DFT results

LAK ΔSCF on r2SCAN geometries gives an N atom (bonded to 5 Ti at 2.05 to 2.12 Å; 2.2 Å from the defect's centre; 4.3 Å into the electrode from the electrode's other outer plane) at a Ti vacancy (4.3 Å into the electrode from the electrode's outer plane) in a stack of monoclinic ZrO2(010) between TiN(001) electrodes with 5.5 more O per nm² (remark: atoms' shifts narrowly missed their lab check; one small model of the interface) a ΔBE (N 1s, same atom, with defect minus without) of -0.63 eV.
r2SCAN ΔSCF on r2SCAN+rVV10 geometries predicts that an N atom (in C6H16HfN2; bonded to 2 C and Hf) of the adsorbed product of the step O-H* + O-Hf(NEtMe)3* → (O)2Hf(NEtMe)2* + HNEtMe (earlier: Hf(NEtMe)4 binds at O-H and loses NEtMe as HNEtMe) on non-crystalline InGaZnO4 carrying 6.9 OH per nm² of surface (surface coverage 0.86 nm⁻²) (remark: not checked against measurements; one small patch, and a learned potential made the glass; the surface is metastable, as it has a lower form; the product may have lower forms) has a N 1s BE shift with respect to N attached to 2 C and one Hf in gas-phase tetrakis(ethylmethylamino)hafnium of 0.12 eV, a N 1s core-level shift in the initial-state approximation, referenced to N bonded to 2 C and one Hf in the free Hf(NEtMe)4 molecule of 0.83 eV and a relaxation contribution to the N 1s chemical shift, referenced to N bonded to 2 C and one Hf in the free Hf(NEtMe)4 molecule of -0.71 eV.
PBEsol ΔSCF on r2SCAN geometries predicts that a complex of C on the Si site and N incorporated on the C sublattice in 4H-silicon carbide in #186 (4H polytype, charge -1, on the Si site with 4 C at 1.88 to 1.89 Å and the C site with 4 Si at 1.88 to 1.90 Å, atom: N with 3 Si at 1.77 Å, part of the defect) (remark: such values missed their lab check) has a N 1s core-level shift with respect to N_C in the +1 charge state of -2.25 eV.
HSE06 ΔSCF on r2SCAN geometries gives a complex of B on the N site and a vacancy on the N sublattice in h-boron nitride (at the measured lattice, charge +1, atom: N with 3 B at 1.37 to 1.49 Å, 2.5 Å from the defect) (remark: such values missed their lab check) a N 1s core-level shift (CLS) referenced to the ideal bulk crystal of 1.71 eV.
PBEsol ΔSCF on r2SCAN+rVV10 geometries gives an N atom (bonded to H, C and Si, and to Si of the surface; donating an H bond to N; N-C 1.51 Å, N-Si 2.17 Å, N-surface Si 1.74 Å) of intact adsorbed SiH2(NHtBu)2 on clean β-Si3N4(0001) surface (surface coverage 0.67 nm⁻²) (remark: not checked against measurements; the surface is metastable, as it has a lower form; partly dissociated, with a bond stretched by over 18%; at best metastable, as a reacted form is lower) a core-level N 1s binding-energy shift (relative to N bonded to H, C and Si in gaseous SiH2(NHtBu)2) of 0.29 eV.
HSE06 ΔSCF on r2SCAN+rVV10 geometries predicts that an N atom (in C6H18N3Ti; bonded to 2 C and Ti, and to Ga of the surface) of the adsorbed product of the step O-H* + Ti(NMe2)4 → O-Ti(NMe2)3* + HNMe2 on (010) β-Ga2O3 hydroxylated to 5.8 bridging and 5.8 terminal OH/nm² (surface coverage 0.73 nm⁻²) (remark: not checked against measurements; the product may have lower forms) has a N 1s XPS chemical shift vs. N bonded to 2 C and Ti in gas-phase Ti[N(CH3)2]4 of 0.02 eV.
r2SCAN ΔSCF on r2SCAN+rVV10 geometries gives an N atom (bonded to 2 H and C, and to Hf of the surface; donating an H bond to O) of intact adsorbed MeNH2 on hydroxylated monoclinic HfO2(-111) surface (2.3 terminal OH/nm², 2.3 bridging OH/nm²) (surface coverage 0.76 nm⁻²) (remark: not checked against measurements) a core-level N 1s binding-energy shift (relative to N bonded to 2 H and C in gaseous MeNH2) of -0.39 eV, an initial-state part of the N 1s shift (relative to N bonded to 2 H and C in gaseous MeNH2) of 1.45 eV and a final-state (screening) part of the N 1s shift (relative to N bonded to 2 H and C in gaseous MeNH2) of -1.84 eV.
HSE06 ΔSCF gives an N atom (bonded to 1 Si at 1.78 Å and 3 Ga at 1.88 to 1.96 Å; 1.9 Å from the defect's centre; 0.9 Å into the GaN from the interface) at a Ga dangling bond (backed by three N) (charge +1; 1.0 Å into the GaN from the interface) in a stack of (1-100) GaN capped with SiO2 (remark: atoms' shifts narrowly missed their lab check; one small model of the interface) a N 1s binding energy shift referenced to the average in the interior of defect-free GaN of 1.08 eV.
HSE06 ΔSCF on r2SCAN+rVV10 geometries predicts that an N atom (in C16H41N4Ta; bonded to H, 2 C and Ta) of reacted Ta(NtBu)(NEt2)3 (turned into C16H41N4Ta (with H2 from the slab, on O)) on non-crystalline Al2O3 carrying 7.2 OH per nm² of surface (surface coverage 0.45 nm⁻²) (remark: not checked against measurements; one small patch, and a learned potential made the glass; the surface is metastable, as it has a lower form; other products may be lower) has a core-level N 1s binding-energy shift relative to N bonded to 2 C and Ta in gaseous Ta(NtBu)(NEt2)3 of 2.17 eV.
HSE06 ΔSCF gives an N atom (bonded to 3 Si at 1.72 to 1.84 Å; 5.0 Å from the defect's centre; 2.9 Å into the amorphous Si3N4 from the other interface) at an N vacancy (charge +1; 4.2 Å into the amorphous Si3N4 from the interface) in a stack of Si3N4 on (111) silicon (remark: atoms' shifts narrowly missed their lab check; one small model of the interface; atoms move off their sites) an EB − ⟨EB⟩ for N 1s (average taken inside the amorphous Si3N4 without the defect) of 1.39 eV.
PBEsol ΔSCF on r2SCAN+rVV10 geometries gives an N atom (bonded to 2 H and C, and to Si of the surface) of intact adsorbed tBuNH2 on clean NiSi(010) surface (indexed in Pnma with b as the shortest axis) (surface coverage 0.89 nm⁻²) (remark: not checked against measurements; the thin slab distorts; the surface is metastable, as it has a lower form) a core-level N 1s binding-energy shift (relative to N bonded to 2 H and C in gaseous tBuNH2, after adding the adsorbate-free surface's work function) of 0.72 eV.
r2SCAN ΔSCF on r2SCAN+rVV10 geometries predicts that an N atom (bonded to 2 C and Sn; N-C 1.44 to 1.45 Å, N-Sn 2.03 Å; one of 2 alike) of intact adsorbed Sn(NMe2)4 on pristine TiN(100) (surface coverage 0.86 nm⁻²) (remark: not checked against measurements; at best metastable, as a reacted form is lower; the hole is probably overscreened in this small cell) has a work-function-corrected N 1s binding energy shift (adsorbate-free surface Φ added) from N bonded to 2 C and Sn in tetrakis(dimethylamido)tin(IV) vapour of -1.48 eV and a final-state (screening) part of the N 1s shift (relative to N bonded to 2 C and Sn in gaseous Sn(NMe2)4, after adding the adsorbate-free surface's work function) of -2.23 eV.